First-principles data

At the PBEsol level, Nb diffusion along the Σ7 (21-30)[0001] symmetric tilt grain boundary in hcp Ru (remark: the same calculation in r2SCAN missed its lab check) shows a diffusion activation energy along [4-510], including any defect formation of 4.47 eV.
At the PBEsol level, Au diffusion in bulk Ir (remark: the same calculation in r2SCAN missed its lab check) shows an activation energy for diffusion (including any defect formation energy) of 4.34 eV.
According to r2SCAN, N diffusion along the Σ17 (410)[001] symmetric tilt grain boundary in fcc Cu (remark: this method missed its lab check) has a diffusion activation energy along [001], including any defect formation of 0.61 eV, a diffusion activation energy along [1-40], including any defect formation of 1.49 eV, a minimum activation energy over directions, referenced to bulk diffusion of -0.47 eV and a Q_gb,min − Q_bulk + E_seg of -1.54 eV.